Ba2Cu4GaGe3 (P-4m2) / DFT (r2SCAN) / interband contribution to ε2 at 3 eV: 10 / interband contribution to ε2 at 5 eV: 6.5
Pd2MnAl (P4/mmm) / DFT (r2SCAN) / interband contribution to ε2 at 0.5 eV: 43 / interband contribution to ε2 at 0.75 eV: 45 / interband contribution to ε2 at 1 eV: 37 / interband contribution to ε2 at 1.25 eV: 33 / interband contribution to ε2 at 1.5 eV: 33 / interband contribution to ε2 at 2 eV: 19